First-principles data

Calculations on N on O's site next to interstitial H in monoclinic ZrO2 [P21/c] (charge +1, spin 1/2, on the O site with 3 Zr at a mean 2.09 Å, about C1 symmetry, nucleus: Zr with 6 O at 2.05 to 2.23 Å and 1 N at 2.37 Å, 2.37 Å from the atom with the most spin) with PBEsol on HSE06 geometries (remark: this charge is never the stable one) yield a ⁹¹Zr quadrupole coupling constant C$_Q$ of -35.6 MHz and an integrated spin magnetization in the atom's Voronoi volume of 0.008 electrons.
With r²SCAN on HSE06 geometries, we obtain for the vacancy-Al pair (V$_{O}$–Al$_{Zr}$) in HfZrO$_4$ (HZO) [Pc] (polar orthorhombic phase, Hf and Zr in alternate (001) planes, charge +2, spin 1/2, on the O site with 2 Hf and 2 Zr at a mean 2.19 Å, about C1 symmetry, nucleus: Zr with 7 O at 2.04 to 2.51 Å, 2.51 Å from the atom with the most spin) a ⁹¹Zr quadrupole coupling constant C$_Q$ of -38.2 MHz and an integrated spin magnetization in the atom's Voronoi volume of -0.006 electrons.